DFT results

- Al₂LiLu₃ [No. 123]: HSE06 theoretical energy band gap 0.00 eV
- PdZnF6 [R-3]: optB88-vdW theoretical energy band gap 1.61 eV